First-principles data

| Crystal | Symmetry | Case | Method | Remark | Substitution energy [eV] |
|---|---|---|---|---|---|
| AlO₄V | F4̄3m | Pb_Al center, 1 out of 8 | HSE06 | doubtful: it includes the strain energy of another functional's geometry | 6.87 |
| ordered In₀.₂₅Ga₀.₇₅P₀.₂₅Sb₀.₇₅ | R3m | Sn_Ga center, 1 out of 12 | PBEsol+D3(BJ) | doubtful: it includes the strain energy of another functional's geometry | 0.85 |